Simulation summary

TASK on r²SCAN+rVV10 geometries run on shorted metal-ferroelectric-metal structure of Pca2_1 ZrO2(001) with Al(111) as top and bottom electrodes, 8 cation layers, mismatch taken up by straining the fcc Al, abrupt interfaces, no domain walls, P = 0 taken at cubic fluorite (remark: the same calculation in r2SCAN+rVV10 missed its lab check; the electrode is strained by up to 6.5%; includes any change in the interface's bonding) finished: n-type SBH difference between polarization states (away from minus toward the electrode) = -0.30 eV
RPBE on r²SCAN+rVV10 geometries run on a shorted capacitor of polar (Pca21) Hf0.5Zr0.5O2 (001) between Ti-ended TiN(111) electrodes, 8 cation planes thick, ordered alloy, rock-salt TiN strained to fit the film, single domain, polarization counted from cubic fluorite, with Ga in place of all the outermost cations and 1/2 O removed for each outermost cation at its top interface, at the top electrode (remark: the same calculation in r2SCAN+rVV10 missed its lab check; an interface reacted; includes any change in the interface's bonding) finished: n-type SBH difference between polarization states (away from minus toward the electrode) = 0.52 eV